Computed values

Task: estimate the r²SCAN result for alpha-Y2Si2O7 (space group P-1).
Answer: rms displacement along one axis at 298 K (Y) 0.074 Å, rms displacement along one axis at 298 K (Si) 0.064 Å and rms displacement along one axis at 298 K (O) 0.085 Å

Task: estimate the r²SCAN+rVV10 result for orthorhombic CsLaCdTe3 (space group Cmcm).
Answer: rms displacement along one axis at 298 K (Cs) 0.170 Å, rms displacement along one axis at 298 K (La) 0.121 Å, rms displacement along one axis at 298 K (Cd) 0.139 Å and rms displacement along one axis at 298 K (Te) 0.127 Å

Q: What does r²SCAN+rVV10 give for rhombohedral CdAlSbS (space group R3m)?
A: The rms displacement along one axis at 298 K (Cd) is 0.130 Å, the rms displacement along one axis at 298 K (Al) is 0.108 Å, the rms displacement along one axis at 298 K (Sb) is 0.103 Å and the rms displacement along one axis at 298 K (S) is 0.110 Å.

Task: estimate the r²SCAN result for tetragonal NdPd2Si2 (space group I4/mmm).
Answer: rms displacement along one axis at 298 K (Nd) 0.073 Å, rms displacement along one axis at 298 K (Pd) 0.082 Å and rms displacement along one axis at 298 K (Si) 0.077 Å

Task: estimate the r²SCAN result for double perovskite Sr2YNbO6.
Answer: rms displacement along one axis at 298 K (Sr) 0.088 Å, rms displacement along one axis at 298 K (Y) 0.064 Å, rms displacement along one axis at 298 K (Nb) 0.058 Å and rms displacement along one axis at 298 K (O) 0.092 Å

Q: What does r²SCAN give for L10 TiGa?
A: The rms displacement along one axis at 298 K (Ti) is 0.072 Å and the rms displacement along one axis at 298 K (Ga) is 0.075 Å.

Task: estimate the r²SCAN result for orthorhombic AuCrSnSe3 (space group Cmcm).
Answer: rms displacement along one axis at 298 K (Au) 0.127 Å, rms displacement along one axis at 298 K (Cr) 0.099 Å, rms displacement along one axis at 298 K (Sn) 0.127 Å and rms displacement along one axis at 298 K (Se) 0.101 Å

Q: What does r²SCAN give for rhombohedral TaVC2 (space group R-3m)?
A: The rms displacement along one axis at 298 K (Ta) is 0.050 Å, the rms displacement along one axis at 298 K (V) is 0.061 Å and the rms displacement along one axis at 298 K (C) is 0.056 Å.

Task: estimate the r²SCAN result for orthorhombic CuMg14AlO16 (space group Pmmm).
Answer: rms displacement along one axis at 298 K (Cu) 0.097 Å, rms displacement along one axis at 298 K (Mg) 0.065 Å, rms displacement along one axis at 298 K (Al) 0.078 Å and rms displacement along one axis at 298 K (O) 0.065 Å

Q: What does r²SCAN give for cubic MgV4S8 (space group F-43m)?
A: The rms displacement along one axis at 298 K (Mg) is 0.091 Å, the rms displacement along one axis at 298 K (V) is 0.080 Å and the rms displacement along one axis at 298 K (S) is 0.085 Å.

Task: estimate the r²SCAN result for AgCuPO4 (space group I-4).
Answer: rms displacement along one axis at 298 K (Ag) 0.114 Å, rms displacement along one axis at 298 K (Cu) 0.100 Å, rms displacement along one axis at 298 K (P) 0.083 Å and rms displacement along one axis at 298 K (O) 0.109 Å

Q: What does r²SCAN give for monoclinic Na2Zn(PO4)(OH) (space group P2_1/c)?
A: The rms displacement along one axis at 298 K (Na) is 0.133 Å, the rms displacement along one axis at 298 K (Zn) is 0.100 Å, the rms displacement along one axis at 298 K (H) is 0.156 Å, the rms displacement along one axis at 298 K (P) is 0.089 Å and the rms displacement along one axis at 298 K (O) is 0.121 Å.

Task: estimate the r²SCAN+rVV10 result for cubic ordered GaSb0.25As0.75 (space group P-43m).
Answer: rms displacement along one axis at 298 K (Ga) 0.096 Å, rms displacement along one axis at 298 K (Sb) 0.089 Å and rms displacement along one axis at 298 K (As) 0.088 Å

Task: estimate the r²SCAN+U result for trigonal BaMnTeO6 (space group P312).
Answer: rms displacement along one axis at 298 K (Ba) 0.092 Å, rms displacement along one axis at 298 K (Mn) 0.068 Å, rms displacement along one axis at 298 K (Te) 0.065 Å and rms displacement along one axis at 298 K (O) 0.089 Å

Task: estimate the r²SCAN result for monoclinic K3BaCu7S6 (space group C2/m).
Answer: rms displacement along one axis at 298 K (K) 0.133 Å, rms displacement along one axis at 298 K (Ba) 0.118 Å, rms displacement along one axis at 298 K (Cu) 0.127 Å and rms displacement along one axis at 298 K (S) 0.107 Å

Task: estimate the r²SCAN result for marcasite LiO2 (space group Pnnm).
Answer: rms displacement along one axis at 298 K (Li) 0.120 Å and rms displacement along one axis at 298 K (O) 0.104 Å

Task: estimate the r²SCAN+U result for rhombohedral VMoF6 (space group R-3).
Answer: rms displacement along one axis at 298 K (V) 0.081 Å, rms displacement along one axis at 298 K (Mo) 0.081 Å and rms displacement along one axis at 298 K (F) 0.114 Å

Task: estimate the r²SCAN result for rhombohedral In2O3.
Answer: rms displacement along one axis at 298 K (In) 0.065 Å and rms displacement along one axis at 298 K (O) 0.076 Å

Task: estimate the r²SCAN result for Cu2In2O5 (space group Pna21).
Answer: rms displacement along one axis at 298 K (Cu) 0.077 Å, rms displacement along one axis at 298 K (In) 0.067 Å and rms displacement along one axis at 298 K (O) 0.077 Å

Q: What does r²SCAN+U give for triclinic MnV2TeO7 (space group P-1)?
A: The rms displacement along one axis at 298 K (Mn) is 0.086 Å, the rms displacement along one axis at 298 K (V) is 0.071 Å, the rms displacement along one axis at 298 K (Te) is 0.080 Å and the rms displacement along one axis at 298 K (O) is 0.095 Å.

Q: What does r²SCAN give for Sr6Ge5N2 (space group Pmmn)?
A: The rms displacement along one axis at 298 K (Sr) is 0.094 Å, the rms displacement along one axis at 298 K (Ge) is 0.097 Å and the rms displacement along one axis at 298 K (N) is 0.102 Å.

Q: What does r²SCAN+U+rVV10 give for tetragonal LiAgMnI4 (space group I-4)?
A: The rms displacement along one axis at 298 K (Li) is 0.208 Å, the rms displacement along one axis at 298 K (Ag) is 0.227 Å, the rms displacement along one axis at 298 K (Mn) is 0.184 Å and the rms displacement along one axis at 298 K (I) is 0.186 Å.

Q: What does r²SCAN give for ZnBeO2 (space group I-42d)?
A: The rms displacement along one axis at 298 K (Zn) is 0.073 Å, the rms displacement along one axis at 298 K (Be) is 0.071 Å and the rms displacement along one axis at 298 K (O) is 0.067 Å.

Q: What does r²SCAN give for Zn2SiS4 (space group I-42m)?
A: The rms displacement along one axis at 298 K (Zn) is 0.106 Å, the rms displacement along one axis at 298 K (Si) is 0.089 Å and the rms displacement along one axis at 298 K (S) is 0.097 Å.

Q: What does r²SCAN give for Au2InGaO6 (space group C2/c)?
A: The rms displacement along one axis at 298 K (Au) is 0.061 Å, the rms displacement along one axis at 298 K (In) is 0.086 Å, the rms displacement along one axis at 298 K (Ga) is 0.071 Å and the rms displacement along one axis at 298 K (O) is 0.088 Å.

Q: What does r²SCAN give for cubic NiCoCr4S8 (space group F-43m)?
A: The rms displacement along one axis at 298 K (Ni) is 0.084 Å, the rms displacement along one axis at 298 K (Co) is 0.080 Å, the rms displacement along one axis at 298 K (Cr) is 0.077 Å and the rms displacement along one axis at 298 K (S) is 0.080 Å.

Task: estimate the r²SCAN result for monoclinic Ac2(CN2)S2 (space group C2/m).
Answer: rms displacement along one axis at 298 K (Ac) 0.086 Å, rms displacement along one axis at 298 K (C) 0.092 Å, rms displacement along one axis at 298 K (N) 0.102 Å and rms displacement along one axis at 298 K (S) 0.098 Å

Task: estimate the r²SCAN+rVV10 result for orthorhombic Ba3GaS4Cl (space group Pnma).
Answer: rms displacement along one axis at 298 K (Ba) 0.111 Å, rms displacement along one axis at 298 K (Ga) 0.094 Å, rms displacement along one axis at 298 K (S) 0.117 Å and rms displacement along one axis at 298 K (Cl) 0.135 Å

Task: estimate the r²SCAN result for cubic Cr3Ga (space group Pm-3n).
Answer: rms displacement along one axis at 298 K (Cr) 0.077 Å and rms displacement along one axis at 298 K (Ga) 0.074 Å

Task: estimate the r²SCAN result for CuAuAl2O4 (space group P-6m2).
Answer: rms displacement along one axis at 298 K (Cu) 0.089 Å, rms displacement along one axis at 298 K (Au) 0.064 Å, rms displacement along one axis at 298 K (Al) 0.059 Å and rms displacement along one axis at 298 K (O) 0.064 Å

Q: What does r²SCAN give for cubic perovskite SrSiO3?
A: The rms displacement along one axis at 298 K (Sr) is 0.056 Å, the rms displacement along one axis at 298 K (Si) is 0.053 Å and the rms displacement along one axis at 298 K (O) is 0.063 Å.

Q: What does r²SCAN+rVV10 give for BaBi2O4 (space group C2/m)?
A: The rms displacement along one axis at 298 K (Ba) is 0.108 Å, the rms displacement along one axis at 298 K (Bi) is 0.100 Å and the rms displacement along one axis at 298 K (O) is 0.124 Å.